Within DFT (r2SCAN), Ni4PdPt3 in P4mm is found to have a net spin moment of 0.59 μB/atom.
Within DFT (r2SCAN), NiPdPtGa in F-43m is found to have a net spin moment of 0.00 μB/atom.
iron iridium oxide (FeIrO5) in P-1 was studied in r²SCAN+U, where its net spin moment equals 0.51 μB/atom.
manganese scandium bromide (MnScBr6) in C2/m was studied in r²SCAN+U+rVV10, where its net spin moment equals 0.51 μB/atom.
Within DFT (r2SCAN), Ca3Ag(CO3)4 in C2 is found to have a net spin moment of 0.05 μB/atom.
indium gallium uranium chloride (InGa2UCl8) in P2/m was studied in r²SCAN+rVV10, where its net spin moment equals 0.00 μB/atom.
Cs3La2CeS6 in C2/m was studied in r²SCAN+rVV10, where its net spin moment equals 0.08 μB/atom.
Within DFT (r2SCAN), CeGdCu2O2Te2 in P4mm is found to have a net spin moment of 0.00 μB/atom.
Within r²SCAN+U, Li6V2OF11 in P1 is found to have a net spin moment of 0.15 μB/atom.
Within DFT (r2SCAN), CaFe6Al6 intermetallic in Immm is found to have a net spin moment of 0.91 μB/atom.
Sr2Mn2SnO8 in C2/m was studied in r²SCAN+U, where its net spin moment equals 0.00 μB/atom.
strontium scandium plutonium oxide (Sr2ScPuO6) in P21/c was studied in DFT (r2SCAN), where its net spin moment equals 0.30 μB/atom.